First-principles data

formula  system  theory  remark  initial-state ΔBE(O 1s) vs. the O mean in the defect-free film [eV]  initial-state ΔBE(O 1s) vs. the same atom without the defect [eV]
amorphous-phase InGaZnO4  O atom (bonded to 2 Ga and 1 Zn; 3.81 Å from the defect) at interstitial H (charge -1; as H on metal; nearest metals In at 1.9 Å, In at 2.2 Å, Ga at 2.6 Å, Ga at 2.6 Å and Zn at 2.8 Å)  r²SCAN  not checked against measurements; a learned potential made the glass; usually not the lowest form at this charge; without the cell's charged background, about 0.2 eV higher per unit of positive charge; with the core hole its sign may differ  -0.01  -0.14